Computed values

Crystal & Symmetry & Case & lab value & Theory & Remark & Result \\
\hline
NiCu2Zn & P4/mmm & at 12 GPa & - & PBEsol & - & density of states within about 0.2 eV of the Fermi level 0.268 states/eV per atom; mean Fermi velocity 6.553 10⁵ m/s \\
Ni$_8$GeSi$_7$ & Pm & under biaxial strain of +1.5% in the (100) plane & - & r2SCAN & - & volume 12.2 Å³/atom \\
GaN & R$\bar{3}$m & - & GaN (P63mc): band gap 3.39 eV (300 K) & LDA & - & computed band gap 0.83 eV \\
LiMg & P$\bar{6}$m2 & under biaxial strain of +0.75% in the (10$\bar{1}$0) plane & - & CHGNet 0.3.0 (machine-learned potential) & without LO-TO splitting & highest zone-center phonon 260 cm-1 \\